Simulation summary

Q: What does PBEsol give for InAl3O6 (space group R-3, No. 148) (R3 ordering, 12% unlike pairs)?
A: The volume per atom is 9.5 Å³/atom.

Q: What does PBEsol give for Ge3Si8C (space group Cm, No. 8) (ε_[100] = -4.5%, uniaxial)?
A: The volume per atom is 19.3 Å³/atom.

Q: What does PBE give for Fe2Co3Ni (space group Cm, No. 8)?
A: The volume per atom is 11.3 Å³/atom.

Task: estimate the optB88-vdW result for Ta2O3Se (space group P3m1).
Answer: calculated band gap 0.00 eV